DFT results

tetragonal Ag3SbS4 (I-42m)
functional: r2SCAN shifted to the HSE06 gap
calculated excess of the optical onset over the energy gap: 0.02 eV
direct optical absorption onset E_onset at 10 μm⁻¹: 1.96 eV
direct absorption coefficient at 589 nm: 14 per μm
ideal solar cell efficiency for a 0.5 μm thick absorber with direct absorption only: 32.3 %

SrCaCo (C2/m)
functional: r2SCAN+rVV10
elastic tensor component C11: 31.9 GPa
elastic tensor component C12: 5.3 GPa
elastic tensor component C13: 14.6 GPa
elastic tensor component C22: 65.6 GPa
elastic tensor component C23: 10.4 GPa
elastic tensor component C33: 20.1 GPa

V4NiGa (Cmmm)
functional: r2SCAN
average volume of vanadium atoms by Bader partitioning: 11.9 Å3
average volume of nickel atoms by Bader partitioning: 14.3 Å3
average volume of gallium atoms by Bader partitioning: 14.8 Å3

orthorhombic Fe2CoSn3 (Cmmm)
functional: r2SCAN
slope of ln(magnetic moment) vs. ln(volume): 0.79
K: 95.8 GPa

rhombohedral LuAP (R-3c)
functional: r2SCAN
avg. Bader charge (Lu): 2.21 e
avg. Bader charge (Al): 2.60 e
avg. Bader charge (O): -1.60 e

Au8In2Bi (P-1)
functional: r2SCAN
modulus of elasticity in shear: 16.1 GPa
Young's modulus E: 45.4 GPa
Poisson's ratio σ: 0.41
density: 14.9 g/cc
K: 73.7 GPa
A^U: 1.2

triclinic TlAuI2Br6 (P-1)
functional: r2SCAN+rVV10
atomic volume: 35.5 A^3/atom

orthorhombic BaB4S7 (Pmn21)
functional: r2SCAN
V_zz(Ba): 2.62 ×10²¹ V/m²
η_Q(Ba): 0.44
unsigned quadrupole coupling constant (QCC) of Ba: 14.9 MHz
highest zero-field quadrupole resonance frequency of the Ba nuclei: 7.70 MHz

cubic Mg6FeO8 (Fm-3m)
functional: r2SCAN+U
splitting between the top valence band and the next same-spin band: 0.58 eV

rhombohedral Ag3Mn3VS8 (R-3m)
functional: r2SCAN
density: 4.84 g/cc

tetragonal VNi4Al5 (P4/mmm)
functional: r2SCAN
ρλ figure of merit along the worst transport axis: 30.9 ×10⁻¹⁶ Ω m²

orthorhombic La6Mg5Sn (Cmmm)
functional: r2SCAN
real part of the relative permittivity at 633 nm: -5.9
imaginary part of the dielectric function at 633 nm: 20

triclinic CsHIF7 (P-1)
functional: r2SCAN
bulk modulus K: 14 GPa

orthorhombic Y2Fe2Al (Immm)
functional: r2SCAN
largest on-site spin moment (sphere-integrated): 2.46 μB

Rb2TeO4 (Ama2)
functional: r2SCAN
energy separation ΔE to the next valence band: 0.00 eV

tetragonal Ca2GeSiN4 (I-4)
functional: r2SCAN
m_h* (ab plane): 2.4 m₀
c-axis hole effective mass: 1.3 m₀